DFT (r2SCAN) gives the 13 non-hydroxyl O atoms (those within 4 Å of the defect) at interstitial H (charge -1; as a hydroxyl; nearest metals Ga at 2.3 Å, Ga at 2.5 Å, Ga at 2.5 Å, Ga at 2.9 Å and In at 3.3 Å) in amorphous multicomponent oxide with In, Ga and Zn cations in a mole ratio of 1:4:1 (remark: not checked against measurements; a learned potential made the glass; metals trap two of the electrons, and in HSE06 such forms are almost never as stable as charge +1; includes a lasting rearrangement of the glass; without the cell's charged background, about 0.2 eV higher per unit of positive charge) an average initial-state O 1s BE shift vs. the same atoms in the defect-free cell of 0.05 eV.
r2SCAN+rVV10 gives the etch step *In + *OH + HF(g) + HF(g) → *In-F + HF(g) + H2O(g) (HF turning OH into H2O, with a second HF as the proton's relay) on hydroxylated bixbyite In2O3(111), with 3.4 bridging OH per nm² (1.78 nm² cell) (remark: not checked against measurements; a barrierless path may exist; a higher saddle may lie on the way; the saddle covers only a later part of the step; the saddle may be that of another motion) an energy barrier measured from the path's initial state of 0.09 eV and a saddle-point energy relative to the separated-reactant asymptote of -2.37 eV.
a mean-field microkinetic model on optB88-vdW//rev-vdW-DF2 (worse than guessing on published processes) predicts that thermal ALD of Ni on Ni(111) from Ni(CH2CHCH2)Cp, then CH3CH(CH3)OH (doses: 10 Pa for 2 s then 100 Pa for 10 s, with 5 s purges) (remark: this model missed its lab check; the model has no sink for the precursor's carbon, so any that stays limits growth; no growth of Ni, with solid C favoured; that may be false, as this functional puts deposition too far uphill) has a net Ni GPC at 100 °C of 0.00 atoms/nm², a net Ni GPC at 200 °C of 0.00 atoms/nm², a net Ni GPC at 300 °C of 0.00 atoms/nm² and a net Ni GPC at 400 °C of 0.0096 atoms/nm².
CCSD(T) with measured sublimation enthalpies predicts that the reaction WBr₅(g) + 5/2 CH₃OH(g) → W(s) + 5/2 HCHO(g) + 5 HBr(g), per W atom deposited has a heat of reaction at 298 K (ΔH) of 2.61 eV.
PBEsol on HSE06 geometries gives an O vacancy adjacent to a Sc-on-Zr substitution (V_O–Sc_Zr) in m-ZrO₂ (charge 0, spin 1/2, on the O site with 3 Zr at a mean 2.09 Å, about C1 symmetry, nucleus: Sc with 6 O at 2.06 to 2.22 Å, part of the defect, 4.16 Å from the atom with the most spin) a local spin population from Voronoi analysis of 0.131 electrons.
PBE0-D3(BJ)/SMD//B3LYP-D4 predicts that Si–N bond cleavage by aqueous OH⁻ in the silicon nitride cluster model Si(OH)₃-NH₂ (2 further explicit waters, etchant at 1 mol/L, associative path) (remark: this method missed its lab check) has a Gibbs free energy of the third intermediate (adduct) relative to the separated reactants at 25 °C of -5.1 kJ mol⁻¹, a G(TS4) − G(separated reactants) for Si-N cleavage at 25 °C of -0.9 kJ mol⁻¹ and a ΔGPC relative to isolated reactants (T = 25 °C) of -62.9 kJ mol⁻¹.
r2SCAN+rVV10 gives a 4-atom Zn cluster on θ-TaN(0001) with a full layer of NH in the sites of the next N (lowest form found, unreacted with the surface) (remark: this method missed its lab check; includes a change of depth between the clusters; a larger cell may hold a lower, longer shape; the program warned about an electronic state; the slab's magnetism may be an artefact; an idealized termination) an energy required to detach a single atom from the cluster onto the bare surface as an isolated adatom of 1.07 eV and a dissociation energy into adsorbed 2-atom and 2-atom clusters of 1.41 eV.
hybrid DFT (HSE06) predicts that a Cr-on-Sn substitution (Cr_Sn) in tetragonal rutile SnO₂ (net spin 1 μB at charge +1 and 2 μB at charge 0) (remark: the spin is unsure) has an ε(0/+1) − Ev of 0.41 eV and an Ec − ε(0/+1) of 2.45 eV.
PBEsol ΔSCF on r2SCAN+rVV10 geometries predicts that a V atom (in C3H7O2V; bonded to 2 O, and to 2 O of the surface) of the adsorbed product of the step O-H* + O-VO(OiPr)2* → (O)2VO(OiPr)* + iPrOH (earlier: VO(OiPr)3 binds at O-H and loses OiPr as iPrOH) on amorphous SiO2 with 4.1 OH per nm² (coverage 0.69 per nm²) (remark: its lab check passed, but had no case like this; one small patch, and a learned potential made the glass; the surface is metastable, as it has a lower form; its calibration, in a metal, may not carry over; the product may have lower forms; less sure, as electrons probably drifted into a level that the hole pulls down; less sure for a transition metal in a compound) has a binding energy Eb of the vanadium 2p3/2 level with respect to the vacuum level of the surface without adsorbates (calibrated to one measured line) of 523.01 eV.
HISS gives C on Ga's site with added H near the interface of Si3N4 on the polar faces of GaN (3.7 Å into the GaN from interface 1, the Ga face, (0001), of GaN against Si3N4) (remark: one site in one model; shallow levels aren't counted; the passivant doesn't stay bonded at the defect) a stable charge state at the VBM of GaN of 2 e and an equilibrium charge state with EF at the conduction band edge of GaN of 0.00 e.
hybrid DFT (HSE06) gives B on Mg's site in MgO (Fm-3m) (net spin 1 μB at charge 0 and 0 μB at charge -1) (remark: one vibration describes it poorly; from an extrapolated curve; such barriers missed their lab check, and real ones can be far lower) a Marcus electron-capture barrier, q = 0 of 0.41 eV.
r2SCAN on HSE06 geometries gives a Ti-on-Hf substitution adjacent to a C-on-O substitution (Ti_Hf–C_O) in o-HfO₂ (No. 29) (charge -1, spin 1/2, on the O site with 3 Hf at a mean 2.10 Å, about C1 symmetry, nucleus: O with 3 Hf at 2.04 to 2.13 Å, 2.92 Å from the atom with the most spin) (remark: this charge is never the stable one; the electron may be partly the host's own; in a test radical the isotropic part was over 25% off the all-electron value) an isotropic part of the ¹⁷O hyperfine tensor of -8.93 MHz and a uniaxial hyperfine constant b of the oxygen-17 nucleus (A∥ = a + 2b) of -2.63 MHz.
r2SCAN on r2SCAN+rVV10 geometries gives a Si atom (bonded to 2 F and H, and to 3 Ru of the surface) of intact adsorbed SiF2 on H_fcc/Ru(0001) at θ_H = 1 (coverage 0.99 per nm²) (remark: a bond of the surface opens) a Bader atomic charge q(Si) in the electronic ground state of 2.33 e, a Bader charge of Si with the core hole (hole charge included) of 1.70 e and an adsorbate Bader electron gain in the core-hole state (overstates charge transfer) of 1.22.
ωB97M-V/SMD//B3LYP-D4 with 12 explicit outer waters predicts that aqueous [PtCl(OH)₃(H₂O)₂] + 2 e⁻ ⇌ [PtCl(OH)₃]²⁻ + 2 H₂O (remark: the method's mean absolute error on like measurements is 0.19 V) has a standard-state reduction potential referenced to SHE of 0.53 V.
r2SCAN+rVV10 predicts that the etch step *AlCl + HCl(g) → *AlCl-Cl + H (on 1 Cl) (HCl splitting its H-Cl bond; once the site has reacted with 1 HCl) on clean amorphous Al₂O₃ surface (at a site with one Al that starts bonded to O at 1.71, O at 1.79, O at 1.82 and Cl at 2.11 Å, 1.11 nm² cell) (remark: one patch of a glass that a learned potential made) has a zero-point contribution to the activation barrier measured from the adsorbed reactant of -0.05 eV, a ZPE correction to the transition-state energy relative to the separated reactants of 0.01 eV and a ZPE correction to the reactant adsorption energy of 0.06 eV.
r2SCAN+rVV10 predicts that the reaction N-H* + Ge(OEt)4 → N-Ge(OEt)3* + EtOH (first ligand exchange) on β-Si₃N₄(0001) with respective NH₂ and NH surface densities of 6.0 and 6.0 nm⁻² (1.50 nm² cell) (remark: not checked against measurements) has an initial-state adsorption energy ΔE_ads (negative if energetically favourable) of -1.00 eV, a reaction energy after byproduct desorption, relative to the separated reactants of -0.45 eV, a reaction energy ΔE at the best site sampled, with reactants and products at infinite separation of -0.53 eV, an energy change on going from infinitely separated reactants to surface-bound products, before any desorb of -0.88 eV and a gaseous product desorption energy of 0.42 eV.
rev-vdW-DF2 predicts that Ru in place of one Ti atom 5.1 Å below the Si/Ti-terminated Ti5Si3(0001) surface has a Ru–Ti nearest-neighbour distance of 3.02 angstrom.
DFT (r2SCAN) gives an O atom (bonded to 2 In and 2 Zn at 1.99 to 2.19 Å) in amorphous In-Ga-Zn oxide (In:Ga:Zn = 2:1:2) (defect-free, quenched sample 6) (remark: such values missed their lab check; a learned potential made the glass) a ¹⁷O quadrupolar coupling constant C_Q of 1.64 MHz and an EFG tensor asymmetry of 0.56.
CCSD(T)//ωB97X-D3(BJ) predicts that the formation of MoO₂(GeH₂Cl)Cl from MoO₂Cl₂ and GeH₂ via gas-phase insertion (remark: the same calculation in ωB97M-V missed its lab check on activation energies; its basis overbinds saddles with such heavy atoms, so the barrier is probably too low) has a relative enthalpy ΔH of the singlet TS in step 2 of 2 at 298 K (separated reactants as zero) of -132.7 kJ mol⁻¹.
hybrid DFT (HSE06) gives oxygen interstitial close to the amorphous SiO₂/amorphous InGaZnO₄ interface (4.7 Å into the amorphous InGaZnO4 from interface 1, bonded to 1 Ga + 1 In + 1 O at charge +2, bonded to 2 Ga + 2 In at charge -2) (remark: one site in one model) an integrated spin density in charge state -1 of 1 Bohr magnetons, a nearest-neighbour distance of the O atom (O–Ga), q = -1 of 1.892 angstrom, an atomic charge of O in the intrinsic atomic orbital basis, charge state -1 of -0.78 e and a maximum on-site spin moment from Hirshfeld partitioning, on O, charge state -1 of 0.73 Bohr magnetons.
HSE06-D3(BJ)//r2SCAN+rVV10 gives the reaction Mn(CF3COO)* + Cl* → Mn vacancy + MnCl(CF3COO)(g) at a top Mn atom (originally bonded to 5 Cl) on MnCl₂(101̄4) (1.58 nm² cell) (remark: not checked against measurements) an energy cost of releasing the etch product from the surface into the gas phase of 2.97 eV.
r2SCAN+rVV10 predicts that polar orthorhombic (Pca21) Hf0.5Zr0.5O2 ((011) film at -2% biaxial strain, one quasi-random Hf16Zr16O64 cell, lowest unconstrained path found for polarization reversal in 32 formula units) has a cell volume per cation at the saddle point of 32.90 Å^3 and a computed band gap (at the transition state) of 4.62 eV.
r2SCAN+rVV10 predicts that zinc blende AlN co-doped with 12.5% Be and 12.5% Ti on the cation sites (stress-free, one quasi-random Al36Be6Ti6N48 cell) has an effective coordination number of aluminum of 4.0, an average bond distance of Al to its bonded neighbors of 1.888 angstrom, an effective coordination number of titanium of 4.0, an average bond distance of Ti to its bonded neighbors of 1.910 angstrom, an effective coordination number of beryllium of 3.8 and an average bond distance of Be to its bonded neighbors of 1.818 angstrom.
LAK with a full core hole on r2SCAN geometries predicts that an O atom (neighbours In at 2.14 Å (which has 5 O), In at 2.20 Å (6 O), In at 2.26 Å (6 O), In at 2.27 Å (5 O); 3.6 Å from the defect) at an O vacancy (charge +2; the missing O was bonded to 3 In; nearest metals In at 2.3 Å, In at 2.4 Å, In at 2.8 Å, In at 3.6 Å and In at 3.6 Å) in amorphous multicomponent oxide with In, Ga and Zn cations in a mole ratio of 4:1:1 (1 eV broadening, energy scale calibrated to ZnO's measured peak) (remark: such values missed their lab check; a learned potential made the glass; includes a lasting rearrangement of the glass) has an oxygen K-edge XAS onset (0.25 Mb cross-section threshold) of 531.23 eV, a center of mass of the O K-edge XAS spectrum between 528 and 548 eV of 537.87 eV, an O K-edge NEXAFS peak position (1st of 2) of 532.9 eV and an energy of the 2nd of 2 peaks in the O K-edge XANES of 537.9 eV.